Calculated properties

compound  space group  case  theory  calculated paramagnetic-phase band gap from dynamical mean-field theory [eV]  DMFT mass enhancement 1/Z  Sommerfeld parameter γ per f.u. in dynamical mean-field theory (DMFT) [mJ/(mol K²)]  maximum single-axis long-lived local moment of the paramagnetic phase from DMFT [μ_B]  max. local √⟨m_z²⟩ (DMFT) [μ_B]
monoclinic NbNiN2  C2/m  double counting: fixed, kelvin: 600  PBEsol+DMFT at 600 K with a fixed double counting, paramagnetic  0.0  4.1  79.6  0.8  1.51
tetragonal V3SbH4  P4/mmm  double counting: fixed, kelvin: 600  PBEsol+DMFT at 600 K with a fixed double counting, paramagnetic  0.0  2.0  26.5  1.1  2.25